Crystal & Case & Method & Remark & E_ad (negative = bound) [eV] & Shift in adsorption energy vs. the clean surface (positive if weaker) [eV] \\
\hline
CH4 adsorbed on Ru(0001) precovered with 5.9 I per nm² & 1.02 nm² cell & RPBE//rev-vdW-DF2 & the same calculation in rev-vdW-DF2 missed its lab check on clean surfaces & 0.15 & 0.04 \\